* MnFeAs in P-62m, no. 189: DFT (r2SCAN) RMS Fermi velocity vF,rms 2.58 10⁵ m/s, plasma frequency for light polarized along a 1.82 eV, intraband plasma frequency for b-axis polarisation 1.82 eV, ωp (E ∥ c) 2.68 eV
* ZrCu4Si3 in P4/mmm: DFT (r2SCAN) RMS Fermi velocity vF,rms 8.48 10⁵ m/s, plasma frequency for light polarized along a 5.79 eV, intraband plasma frequency for b-axis polarisation 5.79 eV, ωp (E ∥ c) 3.59 eV